Computed values

Si: the Si(001) surface with 1 B, 1 Cl and 3 H added, and 1 Si removed, structure b30f52
functional: PBEsol
energy from the start: -0.39 eV